Simulation summary

r2SCAN meta-GGA run on DyWB4 [Pbam] finished: shear modulus = 208 GPa, Young's modulus = 481 GPa
r2SCAN+U+rVV10 run on Sr2CuF6 [#64] finished: energy of formation = -3.47 eV per atom
HSE06 hybrid DFT run on InVO4 [Cmcm] finished: calculated band gap = 4.71 eV
r2SCAN meta-GGA run on YVO3 [#62] finished: density = 5.56 g/cm³, energy above competing phases = -41 meV/atom, cohesive energy = 6.77 eV/atom
r2SCAN+U run on perovskite ErCrO3 finished: energy of formation = -3.27 eV per atom
PBEsol+DMFT at 600 K run on Co2Mn3O8 [#31] finished: magnetic ions' share of the states at the poorer edge of that gap = 28 %
r2SCAN meta-GGA run on Al3CrO6 [R3] (remark: the magnetic order is undecided) finished: largest atomic moment = 2.40 μB, magnetisation = 0.40 T, lead of parallel spins over the best other order = -2 meV per magnetic atom
r2SCAN meta-GGA run on Cs3OBr [P63/mmc] finished: density = 4.34 g/cm³, energy above competing phases = -28 meV/atom, cohesive energy = 2.76 eV/atom
r2SCAN meta-GGA run on SrNi4O8(01-18) slab [#166] finished: surface energy = 0.84 J/m²
r2SCAN meta-GGA run on NaLuTi2O6 [Pmn21], (010) surface finished: surface energy = 1.04 J/m²
r2SCAN meta-GGA run on LiCuO2 [C2/m] finished: density = 4.58 g/cm³, energy above competing phases = 26 meV/atom, cohesive energy = 4.04 eV/atom
PBEsol+DMFT at 600 K with a fixed double counting run on Ti5Ge4 [Pnma] finished: magnetic ions' share of the states at the poorer edge of the gap by DMFT, taken as 0 if there is no gap or a wide band sets it = 0.00 %
HSE06 hybrid DFT run on AuGaO2 [#166] finished: calculated band gap = 1.02 eV
r2SCAN meta-GGA run on CaSi7N10 [Pc] finished: energy of formation = -1.28 eV per atom
r2SCAN meta-GGA run on rocksalt LaBi finished: energy of formation = -1.31 eV per atom [observed: formation enthalpy = -53 kcal/mol, or -1.15 eV/atom (NaCl type)]
r2SCAN meta-GGA run on ZrTaN3 [#62] finished: bulk modulus = 265 GPa